DFT results

| compound | space group | case | functional | result |
|---|---|---|---|---|
| Zr3Ti2Zn | P4/mmm | (110) surface, 4.3 Å film | r²SCAN | work function Φ 3.84 eV |
| Ge2C(100) | I-4m2 | t_film = 5.2 Å | PBEsol | surface formation energy 1.38 J/m² |
| YPt2Ge | Pnma | Al dopant on a Ge site, substitution level 1/8 | r²SCAN | ΔE_sub -0.71 eV |
| Ti6WIr5 | Cmmm | - | PBEsol | formation enthalpy -0.75 eV/atom |